DFT results

compound & case & theory & remark & ²⁵Mg quadrupolar coupling constant C_Q [MHz] & site spin magnetisation (Voronoi-cell integration) [electrons] \\
\hline
rock salt magnesium monoxide & F(O)–V(Mg) pair, charge 0, spin 1/2, about C4v symmetry, nucleus: Mg with 6 O at 2.04 to 2.15 Å, 2.15 Å from the atom with the most spin, mean of 4 alike & PBEsol on HSE06 geometries & HSE06, which gave the structure, may spread the hole too far & 1.19 & -0.004 \\